According to DFT-LDA, Rh3CoCa2 (space group R-3m) has a net magnetization of 0.25 μB per atom. At the HSE06 hybrid DFT level, PdBaP2 (space group Cmcm) shows a formation enthalpy of -0.86 eV per atom. At the PET-OMat-S (machine-learned potential) level, Co3Pd4Ni (space group Pmm2) shows a lowest q = 0 optical phonon frequency ν_opt (minus sign if imaginary) of 48.14 cm⁻¹. According to HSE06+D3(BJ), C4H10N12O8 (space group C2/c) (under 6 GPa pressure) has a theoretical minimum direct energy gap of 4.389 eV and a directionally averaged hole effective mass (harmonic mean) of 1.819 m0. According to PET-OMAD-S (machine-learned potential), RuMoNb6 (space group I4/mmm) has a c44 of 43.08 GPa, a polycrystalline Poisson's ratio ν (Hill average) of 0.362, a polycrystalline P-wave velocity of 5.184 km s⁻¹, an aggregate shear-wave velocity VS of 2.410 km s⁻¹ and a θD from the mean sound velocity of 316.3 K. According to PET-OMAD-S (machine-learned potential), In5GaAs2Sb4 (space group Pm) (-0.5% uniaxial strain along [010]) has an atomic volume of 25.0 Å3/atom. At the r2SCAN+D3(BJ)-ATM level, In5AuSc (space group P4/mmm) (-2% uniaxial strain parallel to [001]) shows a density of electronic states g(E) within roughly 0.2 eV on either side of the Fermi level of 0.407 states/eV per atom, a strain energy of 1.880 meV atom⁻¹ and an axial stress under uniaxial loading (tensile positive) of -1.494 GPa. According to PET-MAD-S 1.6 (machine-learned potential), InAg2CuY4 (space group R-3m) has an atomic volume of 23.8 Å3/atom. At the GGA-PBEsol level, Sc2FeCo3 (space group R-3m) shows a Hill shear modulus of 60.90 GPa, a Hill-averaged Young's modulus of 154.9 GPa, a c11 of 205.3 GPa, a c12 of 75.77 GPa, a c13 of 60.92 GPa and a c33 of 211.3 GPa. At the PET-OMat-S (machine-learned potential) level, SrTeSe2 (space group P4mm) shows an incompressibility of 38 GPa. At the HSEsol level, YHO2 (space group P21/m) shows a theoretical minimum direct energy gap of 5.742 eV. At the GGA-PBEsol level, Ga3AlAu2Cu2Ta16 (space group I422) (under 4.5 GPa pressure) shows a density of electronic states g(E) within roughly 0.4 eV on either side of the Fermi level of 0.662 states/eV per atom. At the r2SCAN meta-GGA level, In3MgCo4 (space group P4/mmm) shows a density of electronic states g(E) within roughly 0.2 eV on either side of the Fermi level of 0.462 states/eV per atom, a Hill shear modulus of 78.77 GPa, a Hill-averaged Young's modulus of 198.8 GPa, a c11 of 213.1 GPa, a c12 of 105.7 GPa and a c13 of 98.86 GPa. At the r2SCAN meta-GGA level, BaScTe2F (space group P4/mmm) shows an incompressibility of 54 GPa. According to SevenNet-0 (machine-learned potential), NiIr6Ru (space group P4/mmm) has a c44 of 95.66 GPa, a polycrystalline Poisson's ratio ν (Hill average) of 0.400, a polycrystalline P-wave velocity of 4.662 km s⁻¹, an aggregate shear-wave velocity VS of 1.903 km s⁻¹ and a θD from the mean sound velocity of 265.6 K. At the PBEsol+DMFT level, Ag2ZnPd4 (space group Immm) shows a theoretical bandgap of 0.00 eV. According to HSEsol, HfTaNb2Ni4Si8 (space group I4mm) (no spin) has a theoretical bandgap of 0.00 eV. According to r2SCAN meta-GGA, Ag2AsOF5 (space group Imm2) has a median optical transition energy of 10.63 eV. At the HSE06 hybrid DFT level, Cu2W3Ta (space group Cmmm) shows a formation enthalpy of 0.29 eV per atom. At the GGA-PBEsol level, CuNa2AsO4 (space group P1) shows an electron effective mass m* of 0.56 m0. At the PET-OMat-S (machine-learned potential) level, AgLi2Sr (space group Cmcm) shows a formation enthalpy of -0.17 eV per atom. At the rMS-RPBEl level, Co7Fe (space group Fmmm) (remark: doubtful: it includes the strain energy of another functional's geometry) shows an energy difference ΔE with respect to the Fm-3m phase of 5.67 meV atom⁻¹. According to HSE06 hybrid DFT, CuAlSSe (space group I212121) has a maximum first-shell Cu–neighbour separation r_max of 2.449 Å. According to r2SCAN meta-GGA, ZnS (space group P3m1) (-1.6% biaxial strain in the (11-20) plane) has a directionally averaged hole effective mass (harmonic mean) of 0.443 m0, a strain energy of 4.781 meV atom⁻¹ and a mean in-plane normal stress in the tension-positive convention of -2.363 GPa. In the lab, unstrained ZnS (phase not stated) shows a hole mass of 0.57 m_e (average weighted mass).